DFT results

compound & space group & system & method & calculated E$_{g}$ [eV] \\
\hline
normal spinel dilithium tetrachlorozincate & - & start: r²SCAN & GW (G0W0@r2SCAN) & 7.4 \\
SnBaS$_{3}$ & #62 & - & HSE06+D3 & 1.7 \\
Al$_{8}$Ag$_{7}$KO$_{16}$ & #187 & - & DFT-HSE06 & 2.8 \\
Y$_{4}$AuO$_{16}$P$_{3}$ & #1 & - & DFT-HSE06 & 2.3 \\
Be2Ge2AsP3 & C2 & - & an optimally tuned hybrid with spin-orbit coupling & 1.5 \\
ScCu$_{23}$Lu$_{24}$O$_{72}$ & #2 & - & r2SCAN+U & 0.5 \\
Ca3SbBO3 & P63/mmc & - & DFT-HSE06 & 2.9 \\
Al$_{4}$ZnLu$_{8}$O$_{18}$ & #4 & NM calculation & DFT-r2SCAN & 2.6 \\